## GeSn(100) (space group Pmm2), 11.0 Å film with H-terminated surfaces
DFT-PBEsol results
valence band maximum below the vacuum level: 4.33 eV

## C₂SiTa(112̄0) (space group R3m), 9.6 Å thick film
DFT-PBE results
E_surf: 1.79 J/m^2

## Ta2Nb2CN3 (space group P3m1), neutral N vacancy (site 1 of 3), 32-atom cell
DFT-PBEsol results
density of electronic states g(E) within roughly 0.4 eV on either side of the Fermi level: 0.364 states/eV per atom

## As₂BeGe(112̄0) (space group R3m), 3.9 Å thick film
DFT-PBE results
valence band maximum below the vacuum level: 5.35 eV

## O₁₂PbSnSr₄Zr₂ (space group P4/m)
SevenNet-0 (machine-learned potential) results
ΔH_f: -2.62 eV per atom

## C54-titanium disilicide, vanadium dopant on a titanium site, 25% V-doped
revTPSS results
density of electronic states g(E) within roughly 0.4 eV on either side of the Fermi level: 0.315 states/eV per atom

## Ba₂O₆SnTi (space group Amm2)
DFT-PBE results
cell length a: 8.116 angstrom
unit-cell parameter b: 5.864 angstrom
lattice parameter c: 5.902 angstrom

## Al₂As₂Ga₃P₃(100) (space group Imm2), 5.9 Å thick film
DFT-PBE results
remark: doubtful: it includes the strain energy of another functional's geometry
E_surf: 0.80 J/m^2

## HfLa₂O₇Ti (space group Imma)
DFT-r2SCAN results
excess enthalpy over a mechanical mixture of Fd3̄m La₂Ti₂O₇ and Fd3̄m La₂Hf₂O₇: 2.933 meV atom⁻¹

## HfMoAs4 (space group Cm), (010) surface, 5.0 Å film
DFT-r2SCAN results
workfunction: 4.23 eV

## Sn2Ge6TeSSe6 (space group Cm)
DFT (LDA) results
cell volume per atom: 23.1 Å^3/atom

## zinc-blende CdSe (space group F-43m), Al substituting for Cd, 1 in 16
DFT-PBE results
remark: doubtful
computed widest DOS gap near the Fermi level E_F: 0.498 eV
observed: undoped CdSe (zinc blende, F-43m): band gap 1.71 eV

## S₆SeTeZr₄, 2D slab
DFT-PBEsol results
remark: doubtful: the gap is so narrow that the bands may be inverted
CBM effective mass: 0.40 m0

## Hf₂NbRe₂Ta (space group C2/m)
DFT-PBE results
density of electronic states g(E) within roughly 0.4 eV on either side of the Fermi level: 0.519 states/eV per atom

## TiIrSi (space group Pnma), (010) surface, 3.8 Å film
DFT-PBEsol results
mean NN distance: 2.438 angstrom
film thickness (nucleus to nucleus): 2.725 angstrom
shortest nearest-neighbor distance: 2.431 angstrom

## RbH2CdOI3 (space group Cc)
DFT-PBEsol results
ΔH_f: -1.11 eV per atom